Computed values

Compound; Case; Theory; Remark; Result
adsorbed SiH3 on amorphous SiO2 at an OH coverage of 4.1 groups per nm²; coverage 0.69 per nm², intact; rev-vdW-DF2//r²SCAN+rVV10; "the same calculation in r2SCAN+rVV10 missed its lab check; one small patch, and a learned potential made the glass; the surface is metastable, as it has a lower form"; adsorption energy (negative if bound) -0.35 eV
MeNH2 adsorbed on bare α-Al2O3(0001); coverage 0.73 per nm², intact; RPBE-D3//r²SCAN+rVV10; -; adsorption energy (negative if bound) -1.81 eV
Si-terminated HfSi(210) (lattice constants b < c < a) with adsorbed HfCl4; -; optB88-vdW//rev-vdW-DF2; the same calculation in rev-vdW-DF2 missed its lab check; "adsorption energy E_ads (negative = bound) -2.71 eV; E_form (ref. Hf(s), HCl(g), H2(g)) -8.55 eV"
AlH2(N(CH3)2) adsorbed on Al/Co-terminated CoAl(110); -; r²SCAN+rVV10//rev-vdW-DF2; "the same calculation in rev-vdW-DF2 missed its lab check; the slab's lower magnetic state isn't used"; "adsorption energy E_ads (negative = bound) -4.09 eV; reaction energy to form it from solid aluminum and gaseous CH4, NH3 and H2 -1.35 eV"
MeOH adsorbed on chlorinated rutile TiO2(110), with 2.6 terminal Cl and 2.6 bridging Cl per nm²; coverage 0.87 per nm², intact; HSE06-D3//r²SCAN+rVV10; "not checked against measurements; depends on the slab's thickness"; adsorption energy (negative if bound) -1.48 eV
CO* on Rh(111) at a CO precoverage of 9.9 nm⁻²; 1.01 nm² cell; optB88-vdW//rev-vdW-DF2; the same calculation in rev-vdW-DF2 missed its lab check on clean surfaces; "adsorption energy E_ads (negative = bound) -1.50 eV; coverage-induced change in adsorption energy from the clean surface (positive if weaker) 0.50 eV"
Mo(CO)6 on Si0.5Ge0.5(100)-(2×1):Cl, one Cl on every dimer atom; coverage 0.82 per nm², intact; rev-vdW-DF2//r²SCAN+rVV10; "not checked against measurements; one random arrangement of the alloy"; adsorption energy (negative if bound) -0.31 eV
RuCp2 adsorbed on bare monoclinic HfO2(-111); coverage 0.76 per nm², intact; ωB97M-V//r²SCAN+rVV10; not checked against measurements; adsorption energy (negative if bound) -1.02 eV
MoO2Cl2 adsorbed on hydroxylated wurtzite ZnO(10-10), with 3.0 terminal OH, 3.0 bridging OH and 3.0 H2O per nm²; coverage 0.75 per nm², intact; ωB97M-V//r²SCAN+rVV10; "not checked against measurements; at best metastable, as a reacted form is lower in r2SCAN+rVV10; a bond of the surface opens"; adsorption energy (negative if bound) -1.31 eV
SiH2(NMe2)2 adsorbed on bare NiAl(110); coverage 1.08 per nm², intact; vdW-DF2; the same calculation in r2SCAN+rVV10 missed its lab check; adsorption energy (negative if bound) -0.44 eV
TiBr4 adsorbate on the clean (111) surface of iridium; coverage 0.98 per nm², intact; rev-vdW-DF2; the same calculation in r2SCAN+rVV10 missed its lab check; adsorption energy (negative if bound) -2.39 eV
TiI4 adsorbate on the N/Ti-terminated TiN(100) facet; -; optB88-vdW//rev-vdW-DF2; "the same calculation in rev-vdW-DF2 missed its lab check; an adsorbed state has a lower form, perhaps behind a barrier"; "adsorption energy E_ads (negative = bound) -2.16 eV; E_form (ref. Ti(s), HI(g), H2(g)) -6.91 eV"
W(NtBu)2(NMe2)2 adsorbed on Si(111), with one CH3 on each top Si atom; coverage 0.65 per nm², intact; RPBE-D3//r²SCAN+rVV10; not checked against measurements; adsorption energy (negative if bound) -0.63 eV
Ta(NtBu)(NEt2)3 adsorbed on a free monolayer of MoS2, with one top S in 16 missing; coverage 0.72 per nm², intact; r²SCAN+rVV10; "not checked against measurements; the gap nearly closes, so it's sensitive to the cell and method"; adsorption energy (negative if bound) -1.09 eV
W(NtBu)2(NMe2)2 adsorbed on Ru(0001), with a full layer of H in fcc hollows; coverage 0.63 per nm², intact; rev-vdW-DF2; not checked against measurements; adsorption energy (negative if bound) -0.84 eV
CH2CHCH2-precovered (6.3 nm⁻²), Si-terminated CoSi2(111) with adsorbed SiH4; 1.12 nm² cell; rev-vdW-DF2; "this method missed its lab check on clean surfaces; the surface itself rearranges; the search may have missed a lower arrangement of the layer"; "adsorption energy E_ads (negative = bound) -0.27 eV; coverage-induced change in adsorption energy from the clean surface (positive if weaker) -0.06 eV"
PF3 adsorbed on Mo(110) precovered with 6.8 O per nm²; 1.75 nm² cell; rev-vdW-DF2; this method missed its lab check on clean surfaces; adsorption energy E_ads (negative = bound) -1.41 eV
Si-terminated NbSi2(10-12) with an adsorbed I atom; -; rev-vdW-DF2; this method missed its lab check; "adsorption energy E_ads (negative = bound) -2.82 eV; formation energy relative to HI(g) and H2(g) -1.69 eV"
SiCl3OH on Si-terminated Mo5Si3(110); -; rev-vdW-DF2; this method missed its lab check; "adsorption energy E_ads (negative = bound) -0.49 eV; ΔEf [H2O(g)/SiH4(g)/HCl(g)/H2(g) reference] -3.77 eV"
SiMe3(NMe2) adsorbed on bare β-Mo2N(001); coverage 0.69 per nm², intact; vdW-DF2; "the same calculation in r2SCAN+rVV10 missed its lab check; the surface is metastable, as it has a lower form"; adsorption energy (negative if bound) -0.93 eV
HF adsorbed at the a-Si3N4 surface with 4.3 nm⁻² F and 4.3 nm⁻² NH; coverage 0.86 per nm², intact; rev-vdW-DF2//r²SCAN+rVV10; "not checked against measurements; one small patch, and a learned potential made the glass; the surface is metastable, as it has a lower form"; adsorption energy (negative if bound) -0.56 eV
SiHCl3 on Si-terminated tetragonal MoSi2(112) with 16.9 preadsorbed F atoms per nm²; 1.24 nm² cell; RPBE//rev-vdW-DF2; "the same calculation in rev-vdW-DF2 missed its lab check on clean surfaces; the surface itself rearranges; may include a further rebuilding of the surface"; "adsorption energy E_ads (negative = bound) 0.20 eV; coverage-induced change in adsorption energy from the clean surface (positive if weaker) -0.03 eV"
Ni(acac)2 adsorbed on Si-terminated NiSi2(111); acac: acetylacetonate; rev-vdW-DF2; this method missed its lab check; "adsorption energy E_ads (negative = bound) -1.79 eV; reaction energy to form it from solid nickel and gaseous CH4, H2O and H2 9.36 eV"
CpH adsorbed on Ni/Si-terminated NiSi(010) (axes b < a < c); -; RPBE//rev-vdW-DF2; the same calculation in rev-vdW-DF2 missed its lab check; "adsorption energy E_ads (negative = bound) -1.05 eV; formation energy relative to CH4(g) and H2(g) 5.45 eV"